Computed values

Within DFT (PBEsol), Al₂AsSb in P4̄m2 (remark: without LO-TO splitting) is found to have a maximum zone-center phonon frequency (no LO-TO splitting) of 356 1/cm. MgRuO₄ in Pnc2 (+1.6% biaxial strain in the (001) plane, other dimensions held) was studied in r2SCAN meta-GGA (remark: without LO-TO splitting), where its maximum zone-center phonon frequency (no LO-TO splitting) equals 700 1/cm.